Simulation summary

spin-polarized r²SCAN+rVV10 on geometries relaxed without spin predicts that a ferroelectric Pca2_1 Hf0.5Zr0.5O2(001) film sandwiched between Ta-terminated TaN(111) electrodes under short-circuit conditions (8 cation planes thick, ordered alloy, rock-salt TaN strained to fit the film, abrupt single-domain model, polarization counted from cubic fluorite, with 1 O removed for each outermost cation at its top interface, polarized toward the top interface) (remark: not checked against measurements; an electrode reconstructed; an electrode reconstructed in the reference capacitor; includes any change in the interface's reconstruction) has a reduction energy of the stoichiometric interface (relative to O2 at 0 K, uncorrected) of 5.24 eV per O removed.
LDA on r²SCAN+rVV10 geometries gives a ferroelectric Pca2_1 Hf0.5Zr0.5O2(001) film sandwiched between O-terminated IrO2(100) electrodes under short-circuit conditions (8 cation planes thick, ordered alloy, rutile IrO2 strained to fit the film, abrupt single-domain model, polarization counted from cubic fluorite, with 1 O removed for each outermost cation at its top interface, polarized away from the top interface) (remark: not checked against measurements; an electrode reconstructed; the reference film became distorted at an interface; includes any change in the interface's reconstruction) a reduction energy of the stoichiometric interface (relative to O2 at 0 K, uncorrected) of 3.43 eV per O removed.